DFT results

MgInZr8Au2 [I4/mmm] by PBEsol => elastic constant C$_{33}$ 130.8 GPa, elastic constant C$_{44}$ 62.55 GPa, isotropic Poisson ratio (VRH) 0.343, longitudinal sound speed in the polycrystalline material 4.206 km/s, shear sound speed (polycrystalline) 2.058 km/s, θ$_{D}$ from the mean sound velocity 248.7 K
PbAg$_{2}$S$_{2}$ [#164] by PBEsol => elastic constant C$_{33}$ 99.26 GPa, elastic constant C$_{44}$ 25.55 GPa, isotropic Poisson ratio (VRH) 0.361, longitudinal sound speed in the polycrystalline material 3.621 km/s, shear sound speed (polycrystalline) 1.688 km/s, θ$_{D}$ from the mean sound velocity 204.2 K
BaAu$_{2}$AgZn$_{2}$ [#164] by PBEsol => elastic constant C$_{33}$ 88.00 GPa, elastic constant C$_{44}$ 24.61 GPa, Drude plasma energy ħω_p averaged over directions 4.774 eV, ω$_{p}$ (basal plane) 5.492 eV, Drude plasma energy ħω_p along the c axis 2.838 eV, (ρλ)_avg over directions 18.13 10⁻¹⁶ Ω m²
CaIr2SiGe [I4mm] by PBEsol => elastic constant C$_{33}$ 222.5 GPa, elastic constant C$_{44}$ 73.36 GPa, Drude plasma energy ħω_p averaged over directions 4.350 eV, ω$_{p}$ (basal plane) 3.969 eV, Drude plasma energy ħω_p along the c axis 5.027 eV, (ρλ)_avg over directions 17.78 10⁻¹⁶ Ω m²
CaRuPtSi2 [I-4m2] by PBEsol => elastic constant C$_{33}$ 223.8 GPa, elastic constant C$_{44}$ 78.15 GPa, Drude plasma energy ħω_p averaged over directions 4.358 eV, ω$_{p}$ (basal plane) 4.068 eV, Drude plasma energy ħω_p along the c axis 4.888 eV, (ρλ)_avg over directions 16.29 10⁻¹⁶ Ω m²
Ta$_{3}$WN$_{4}$ [#187] by PBEsol => elastic constant C$_{33}$ 811.1 GPa, elastic constant C$_{44}$ 201.3 GPa, frequency of the highest optical mode at Γ in the computed cell 617.5 cm-1, isotropic Poisson ratio (VRH) 0.247, longitudinal sound speed in the polycrystalline material 6.604 km/s, shear sound speed (polycrystalline) 3.827 km/s
MgY$_{2}$ScP [#123] by PBEsol => elastic constant C$_{33}$ 145.2 GPa, elastic constant C$_{44}$ 27.53 GPa, isotropic Poisson ratio (VRH) 0.241, longitudinal sound speed in the polycrystalline material 5.771 km/s, shear sound speed (polycrystalline) 3.373 km/s, θ$_{D}$ from the mean sound velocity 369.6 K
Y$_{2}$ScAg$_{3}$ [#123] by PBEsol => elastic constant C$_{33}$ 111.4 GPa, elastic constant C$_{44}$ 39.78 GPa, Drude plasma energy ħω_p averaged over directions 4.616 eV, ω$_{p}$ (basal plane) 4.787 eV, Drude plasma energy ħω_p along the c axis 4.254 eV, (ρλ)_avg over directions 12.47 10⁻¹⁶ Ω m²
Sc$_{4}$Ir$_{3}$ [#166] by PBEsol => elastic constant C$_{33}$ 191.3 GPa, elastic constant C$_{44}$ 61.96 GPa, isotropic Poisson ratio (VRH) 0.329, longitudinal sound speed in the polycrystalline material 4.623 km/s, shear sound speed (polycrystalline) 2.334 km/s, θ$_{D}$ from the mean sound velocity 296.4 K
Cs2Mg2Si2O7 [P-31m] by PBEsol => elastic constant C$_{33}$ 253.3 GPa, elastic constant C$_{44}$ 50.49 GPa, isotropic Poisson ratio (VRH) 0.277, longitudinal sound speed in the polycrystalline material 6.207 km/s, shear sound speed (polycrystalline) 3.450 km/s, θ$_{D}$ from the mean sound velocity 489.1 K
InAsO2 [R-3m] by HSE06 => elastic constant C$_{33}$ 355.4 GPa, elastic constant C$_{44}$ 42.81 GPa, isotropic Poisson ratio (VRH) 0.317, longitudinal sound speed in the polycrystalline material 5.857 km/s, shear sound speed (polycrystalline) 3.034 km/s, θ$_{D}$ from the mean sound velocity 415.3 K
K$_{3}$AuI$_{2}$ [#139] by LDA => elastic constant C$_{33}$ 41.06 GPa, elastic constant C$_{44}$ 2.99 GPa, isotropic Poisson ratio (VRH) 0.312, longitudinal sound speed in the polycrystalline material 2.462 km/s, shear sound speed (polycrystalline) 1.287 km/s, θ$_{D}$ from the mean sound velocity 128.0 K
Zn$_{6}$S$_{4}$SeTe [#156] by PBEsol => elastic constant C$_{33}$ 131.2 GPa, elastic constant C$_{44}$ 25.70 GPa, isotropic Poisson ratio (VRH) 0.305, longitudinal sound speed in the polycrystalline material 4.808 km/s, shear sound speed (polycrystalline) 2.546 km/s, θ$_{D}$ from the mean sound velocity 306.8 K
Ca$_{3}$Au$_{2}$ [#164] by PBEsol => elastic constant C$_{33}$ 58.27 GPa, elastic constant C$_{44}$ 19.63 GPa, Drude plasma energy ħω_p averaged over directions 3.603 eV, ω$_{p}$ (basal plane) 3.419 eV, Drude plasma energy ħω_p along the c axis 3.945 eV, (ρλ)_avg over directions 17.72 10⁻¹⁶ Ω m²
Ti2S [P63/mmc] by r2SCAN => elastic constant C$_{33}$ 292.3 GPa, elastic constant C$_{44}$ 98.15 GPa, isotropic Poisson ratio (VRH) 0.273, longitudinal sound speed in the polycrystalline material 7.208 km/s, shear sound speed (polycrystalline) 4.030 km/s, θ$_{D}$ from the mean sound velocity 529.2 K
Ta$_{2}$Mo$_{3}$Ni [#166] by PBEsol => elastic constant C$_{33}$ 405.9 GPa, elastic constant C$_{44}$ 62.78 GPa, frequency of the highest optical mode at Γ in the computed cell 356.2 cm-1, isotropic Poisson ratio (VRH) 0.358, longitudinal sound speed in the polycrystalline material 5.255 km/s, shear sound speed (polycrystalline) 2.474 km/s
MgBeSbH [#156] by PBEsol => elastic constant C$_{33}$ 96.76 GPa, elastic constant C$_{44}$ 27.58 GPa, isotropic Poisson ratio (VRH) 0.303, longitudinal sound speed in the polycrystalline material 4.724 km/s, shear sound speed (polycrystalline) 2.513 km/s, θ$_{D}$ from the mean sound velocity 337.7 K
Zn$_{2}$GeSiN$_{4}$ [#82] by PBEsol => elastic constant C$_{33}$ 278.7 GPa, elastic constant C$_{44}$ 155.0 GPa, isotropic Poisson ratio (VRH) 0.269, longitudinal sound speed in the polycrystalline material 7.839 km/s, shear sound speed (polycrystalline) 4.410 km/s, θ$_{D}$ from the mean sound velocity 662.2 K
Cu2ZrBi2 [P-3m1] by PBEsol => elastic constant C$_{33}$ 48.80 GPa, elastic constant C$_{44}$ 6.58 GPa, isotropic Poisson ratio (VRH) 0.348, longitudinal sound speed in the polycrystalline material 2.692 km/s, shear sound speed (polycrystalline) 1.299 km/s, θ$_{D}$ from the mean sound velocity 153.4 K
CsKS [R-3m] by PBEsol => elastic constant C$_{33}$ 24.64 GPa, elastic constant C$_{44}$ 9.92 GPa, isotropic Poisson ratio (VRH) 0.303, longitudinal sound speed in the polycrystalline material 3.025 km/s, shear sound speed (polycrystalline) 1.607 km/s, θ$_{D}$ from the mean sound velocity 159.0 K
NaAg$_{2}$TlCl$_{6}$ [#146] by WC => elastic constant C$_{33}$ 33.96 GPa, elastic constant C$_{44}$ 6.80 GPa, isotropic Poisson ratio (VRH) 0.404, longitudinal sound speed in the polycrystalline material 3.031 km/s, shear sound speed (polycrystalline) 1.217 km/s, θ$_{D}$ from the mean sound velocity 140.7 K
Ti$_{3}$S$_{2}$Se$_{4}$ [#164] by rev-vdW-DF2 => elastic constant C$_{33}$ 44.79 GPa, elastic constant C$_{44}$ 15.82 GPa, isotropic Poisson ratio (VRH) 0.225
B$_{2}$NP [#115] by PBEsol => elastic constant C$_{33}$ 505.0 GPa, elastic constant C$_{44}$ 249.3 GPa, isotropic Poisson ratio (VRH) 0.146, Vickers hardness (empirical model) 32.46 GPa, longitudinal sound speed in the polycrystalline material 12.71 km/s, shear sound speed (polycrystalline) 8.181 km/s
Rh$_{2}$PdZn$_{3}$ [#123] by PBEsol => elastic constant C$_{33}$ 254.6 GPa, elastic constant C$_{44}$ 107.3 GPa, Drude plasma energy ħω_p averaged over directions 5.596 eV, ω$_{p}$ (basal plane) 5.851 eV, Drude plasma energy ħω_p along the c axis 5.049 eV, (ρλ)_avg over directions 11.12 10⁻¹⁶ Ω m²
NbWSiC$_{3}$ [#156] by PBEsol => elastic constant C$_{33}$ 433.2 GPa, elastic constant C$_{44}$ 44.03 GPa, isotropic Poisson ratio (VRH) 0.340, longitudinal sound speed in the polycrystalline material 6.588 km/s, shear sound speed (polycrystalline) 3.245 km/s, θ$_{D}$ from the mean sound velocity 470.6 K
V$_{4}$GaAlN$_{2}$ [#187] by PBEsol => elastic constant C$_{33}$ 344.2 GPa, elastic constant C$_{44}$ 147.9 GPa, isotropic Poisson ratio (VRH) 0.227, longitudinal sound speed in the polycrystalline material 7.705 km/s, shear sound speed (polycrystalline) 4.579 km/s, θ$_{D}$ from the mean sound velocity 671.0 K
Ba2ScTaO6 [P4/mmm] by PBEsol => elastic constant C$_{33}$ 332.9 GPa, elastic constant C$_{44}$ 95.82 GPa, isotropic Poisson ratio (VRH) 0.240, longitudinal sound speed in the polycrystalline material 6.397 km/s, shear sound speed (polycrystalline) 3.741 km/s, θ$_{D}$ from the mean sound velocity 514.7 K
Na$_{3}$GaI$_{4}$ [#139] by LDA => elastic constant C$_{33}$ 49.69 GPa, elastic constant C$_{44}$ 6.33 GPa, isotropic Poisson ratio (VRH) 0.291, longitudinal sound speed in the polycrystalline material 2.887 km/s, shear sound speed (polycrystalline) 1.568 km/s, θ$_{D}$ from the mean sound velocity 165.8 K
SrMo2Si2C [P4/mmm] by HSE06 => elastic constant C$_{33}$ 243.2 GPa, elastic constant C$_{44}$ 96.10 GPa, isotropic Poisson ratio (VRH) 0.205, longitudinal sound speed in the polycrystalline material 7.254 km/s, shear sound speed (polycrystalline) 4.420 km/s, θ$_{D}$ from the mean sound velocity 573.1 K
Cs$_{5}$AuO$_{2}$Se [#123] by LDA => elastic constant C$_{33}$ 62.14 GPa, elastic constant C$_{44}$ 5.45 GPa, isotropic Poisson ratio (VRH) 0.346, longitudinal sound speed in the polycrystalline material 2.699 km/s, shear sound speed (polycrystalline) 1.310 km/s, θ$_{D}$ from the mean sound velocity 135.1 K
LaIn$_{2}$Al [#123] by vdW-DF2 => elastic constant C$_{33}$ 63.71 GPa, elastic constant C$_{44}$ 22.78 GPa, isotropic Poisson ratio (VRH) 0.266, longitudinal sound speed in the polycrystalline material 3.435 km/s, shear sound speed (polycrystalline) 1.938 km/s, θ$_{D}$ from the mean sound velocity 209.6 K
SrAgCuSi$_{2}$ [#119] by HSE06 => elastic constant C$_{33}$ 143.6 GPa, elastic constant C$_{44}$ 57.84 GPa, isotropic Poisson ratio (VRH) 0.241, longitudinal sound speed in the polycrystalline material 5.119 km/s, shear sound speed (polycrystalline) 2.989 km/s, θ$_{D}$ from the mean sound velocity 370.1 K